First-principles data

With DFT-r2SCAN, we obtain for the coincidence interface of Ir(111) with N-terminated WC-type TaN(0001) (16:13 heterointerface supercell, azimuthal angle 13.9°, misfit strain of 2.7% and 2.7% accommodated in TaN) (remark: an idealized interface) a shortest Ir-N distance across the interface of 1.97 Å and a shortest Ir-Ta distance across the interface of 3.02 Å.